crystal	symmetry	case	functional	remark	result	experiment
LiBaP	P-62m	+1.6% biaxial strain in the (0001) plane	PBEsol	-	lowest zone-center optical phonon frequency (negative if imaginary) 66.63 1/cm	-
NbAs	I41md	+2.4% biaxial strain in the (001) plane, other dimensions held	CHGNet 0.3.0 (machine-learned potential)	-	lowest zone-center optical phonon frequency (negative if imaginary) 64.56 1/cm	-
tetragonal barium titanate	P4mm	+1% isotropic strain within the (100) plane	PBEsol	-	lowest zone-center optical phonon frequency (negative if imaginary) -166.1 1/cm; ⟨ε<sub>∞</sub>⟩ 6.100; orientationally averaged refractive index in the long-wavelength limit 2.470	unstrained BaTiO3 (P4mm): electronic permittivity 5.76 (square of refractive index), refractive index 2.365 (at 546 nm)
Al<sub>2</sub>MoTi	Amm2	-	EAM (force field)	-	lowest zone-center optical phonon frequency (negative if imaginary) 24.06 1/cm	-
AsBGaP	R3m	-0.75% axial strain in the [1-100] direction	LDA	-	lowest zone-center optical phonon frequency (negative if imaginary) 100.2 1/cm	-
CHfNSi	P4/mmm	-	MACE-MPA-0 (machine-learned potential)	-	lowest zone-center optical phonon frequency (negative if imaginary) -376.8 1/cm	-
B2 AlSc	-	+4.5% isotropic strain within the (111) plane	PET-OMAD-S (machine-learned potential)	-	lowest zone-center optical phonon frequency (negative if imaginary) 237.8 1/cm	-
Co2RuSi6	P-3m1	-	SevenNet-0 (machine-learned potential)	-	lowest zone-center optical phonon frequency (negative if imaginary) 73.42 1/cm	-
SnSe<sub>2</sub> (tin diselenide)	-	ultrathin sheet, biaxial strain ε<sub>∥</sub> = +1%	SevenNet-0 (machine-learned potential)	-	lowest zone-center optical phonon frequency (negative if imaginary) 107.9 1/cm	-
O<sub>4</sub>SiZr	Cmmm	-	SevenNet-l3i5 (machine-learned potential)	-	lowest zone-center optical phonon frequency (negative if imaginary) 157.7 1/cm	-
SnPBr	P3m1	at 1 GPa	r2SCAN+rVV10	-	lowest zone-center optical phonon frequency (negative if imaginary) 26.24 1/cm	-
CoCuNi	Imm2	-	EAM (force field)	-	lowest zone-center optical phonon frequency (negative if imaginary) 161.5 1/cm	-
CdMgO<sub>3</sub>Zn	P3m1	+1% isotropic strain within the (0001) plane	PBEsol	-	lowest zone-center optical phonon frequency (negative if imaginary) 33.11 1/cm	-
WTiGe2	Pmm2	-	PBEsol	-	lowest zone-center optical phonon frequency (negative if imaginary) 125.3 1/cm	-
CGe<sub>4</sub>Si<sub>3</sub>Sn<sub>2</sub>	R3m	-	PET-MAD-S 1.6 (machine-learned potential)	-	lowest zone-center optical phonon frequency (negative if imaginary) 31.51 1/cm	-
CCl<sub>2</sub>Ga<sub>2</sub>	P-3m1	-	r2SCAN+rVV10	-	lowest zone-center optical phonon frequency (negative if imaginary) 69.37 1/cm	-
GeHf<sub>2</sub>O<sub>8</sub>Sn	P2/m	-	SevenNet-0 (machine-learned potential)	-	lowest zone-center optical phonon frequency (negative if imaginary) 80.07 1/cm	-
Hg<sub>2</sub>SeTe	R3m	at a pressure of 1.5 GPa	Stillinger-Weber (force field)	-	lowest zone-center optical phonon frequency (negative if imaginary) 41.13 1/cm	-
InBr (indium(I) bromide)	Cmcm	-	PBEsol	-	lowest zone-center optical phonon frequency (negative if imaginary) 23.09 1/cm	-
Ga<sub>3</sub>Sb<sub>5</sub>Y<sub>2</sub>	Imm2	-	PET-MAD-S 1.6 (machine-learned potential)	doubtful: it relaxed to a cell whose proportions differ from the given one's by over 8%	lowest zone-center optical phonon frequency (negative if imaginary) 24.42 1/cm	-
MoSeTe	R3m	-	LDA	-	lowest zone-center optical phonon frequency (negative if imaginary) 141.0 1/cm	-
2H beta-gallium selenide	-	+1.6% isotropic strain within the (0001) plane	PBE+D3(BJ)	-	lowest zone-center optical phonon frequency (negative if imaginary) 19.61 1/cm	-
SnSiGe2	P-4m2	-3% uniaxial strain along [100]	PBE	-	lowest zone-center optical phonon frequency (negative if imaginary) 67.74 1/cm	-
InCl	Cmcm	-	PBEsol	-	lowest zone-center optical phonon frequency (negative if imaginary) 24.47 1/cm	-